Computed values

Formula & System & Theory & Remark & O K-edge absorption cross section at the 1st of 2 peaks [Mb] & σ_peak (O K-edge, 2nd of 2 peaks) [Mb] \\
\hline
amorphous InGaZnO4 of low density (4.75 g/cm³) & O atom (neighbours Zn at 1.89 Å (which has 4 O), Zn at 2.01 Å (4 O), In at 2.07 Å (5 O)), defect-free, quenched sample 7, 1 eV broadening, energy scale calibrated to ZnO's measured peak & LAK with a full core hole on r2SCAN geometries & not checked against measurements; a learned potential made the glass & 0.90 & 0.53 \\